Calculated properties

DFT (PBEsol) predicts that CePdGa6 in No. 123 (-3% biaxial strain in the (100) plane) (remark: doubtful: the average over energy may be far from the value at the Fermi level itself, and can even change the other way) has a density of states N(E) averaged over approximately EF ± 0.2 eV of 0.780 states/eV per atom. DFT (PBE) predicts that TiWS3Se in No. 156 (+1.5% biaxial strain in the (0001) plane, other dimensions held) (remark: doubtful) has a density of states N(E) averaged over approximately EF ± 0.2 eV of 0.268 states/eV per atom. PBE+D3 predicts that GaAlO3 in No. 146 (remark: doubtful) has a directionally averaged hole effective mass (harmonic mean) of 1.808 m_e. DFT (PBEsol) gives SiGe5N8 in No. 9 (remark: doubtful) a formation energy per atom of -0.33 eV atom⁻¹. DFT-LDA gives 1T-TiSe2 in P-3m1 (-1.5% biaxial strain in the (0001) plane) (remark: without LO-TO splitting) a maximum zone-center phonon frequency (no LO-TO splitting) of 324 cm⁻¹. r2SCAN meta-GGA gives Na3CuI4 in No. 215 (remark: doubtful) a directionally averaged hole effective mass (harmonic mean) of 2.550 m_e. DFT (PBEsol) predicts that wurtzite AlP in P63mc has a volume of 20.5 A^3/atom. r2SCAN meta-GGA gives PtCu2Al3 in No. 123 (+3.38% shear strain between [001] and [100]) a density of states N(E) averaged over approximately EF ± 0.2 eV of 0.248 states/eV per atom, an E_strained − E_unstrained of 4.868 meV/atom and a τ of 3.433 GPa.